r2SCAN+D4 gives the (0001) surface of 1T-PtS2 (space group P-3m1) a surface energy γ of 0.17 J m⁻².

r2SCAN meta-GGA gives the (151) surface plane of Ti2Ga5 (space group No. 63) a surface energy γ of 1.41 J m⁻².